| Compound | Space group | Method | Energy of formation [eV/atom] |
|---|---|---|---|
| Ba4ScU3O12 | C2/m | r2SCAN+U | -3.50 |
| Tl3Pu3TiS8 | R-3m | r2SCAN+rVV10 | -1.49 |
| MoVTa4 | P4/mmm | r2SCAN | -0.08 |
| Ac2HgF8 | C2/m | r2SCAN | -3.73 |
| Ga3ZnIr2Ca2 | Cm | r2SCAN | -0.60 |
| C8H8B2F4 | P2_1/c | r2SCAN+rVV10 | -0.78 |
| LaCoAs2 | P4/nmm | r2SCAN | -0.91 |
| Sc10Sn4N3 | I4/mmm | r2SCAN | -1.24 |
| La6Ge2VS14 | P3 | r2SCAN | -1.93 |
| Sn4BiTe7 | P-3m1 | r2SCAN+rVV10 | -0.24 |
| Cs3GaGe2O7 | C2/c | r2SCAN | -2.00 |
| Mg4YCa3 | P4/mmm | r2SCAN | -0.09 |